First-principles data

At the DFT (PBEsol) level, Li2PdH4 (I4/mmm) shows a C13 of 8.20 GPa, a C33 of 69.22 GPa, a C44 of 4.98 GPa and a ν_VRH of 0.317.
At the HSE06 hybrid DFT level, ordered Sn0.75Si0.25C (P-43m) (ordered P-42m structure) shows a calculated band gap of 2.46 eV.
At the PET-MAD-S 1.6 (machine-learned potential) level, In3Ga2AlP6 (Cm) (remark: without LO-TO splitting) shows a top zone-centre optical mode of 418 cm^-1.
In experiments on SiZrO4 (phase not stated), the formation enthalpy is -2033.4 kJ/mol, or -3.5125 eV/atom (298 K). At the revTPSS level, SiZrO4 (Cmmm) (remark: doubtful: it includes the strain energy of another functional's geometry) shows an E_form of -2.87 eV per atom.